PET-OMat-S (machine-learned potential) gives Hf4N3 (I4/mmm) (+0.75% uniaxial strain along [001]) an energy relative to the unstrained cell of 0.734 meV/atom and a uniaxial stress, positive in tension of 2.420 GPa.
DFT (PBEsol) gives zinc tin trioxide (ZnSnO3) (#155) (started as R3) a lowest optical phonon at the zone centre (negative if imaginary) of 99.46 cm⁻¹.